crystal; case; functional; remark; E(TS) − E(adsorbed reactants) [eV]; barrier height relative to the separated reactants [eV]; reverse activation energy [eV]
(101)-oriented α-cristobalite SiO₂ with 4.9 single surface silanol groups per square nanometer; "etch step (*NH)(*O)2SiF + H2O(g) → (*NH)(*O)SiF(OH) + *OH (H2O breaking the Si-O back bond; NH in place of one of the site's O neighbours), simulation cell of 1.63 nm²"; HSE06-D3(BJ)//r2SCAN+rVV10; "r2SCAN+rVV10 missed its lab check on barriers; a higher saddle may lie on the way"; 1.85; 1.20; 1.17